HSE06 predicts that a neutral vacant Ga site (VGa) (site 2 of 3) in ordered Ga0.75Al0.25N [Cm, monoclinic] (32-atom supercell) has a calculated highest occupied to lowest unoccupied eigenvalue gap of 1.269 eV, a net spin magnetisation per cell of 3 μB and a largest atomic spin magnetic moment of 0.587 μB.
PBE0 predicts that a substitutional Ga impurity at the Si site (GaSi) in willemite-II silicon nitride (1 out of 12) has a calculated highest occupied to lowest unoccupied eigenvalue gap of 0.000 eV.
PBEsol gives a substitutional Si impurity at the Sb site (SiSb) (site 3 of 4) in a sheet of Sb6SSe4Te4 (with 5.56% silicon) a calculated highest occupied to lowest unoccupied eigenvalue gap of 0.000 eV.
PBE+D4 gives InGaAlAs3 [P3m1, trigonal] a calculated highest occupied to lowest unoccupied eigenvalue gap of 0.135 eV.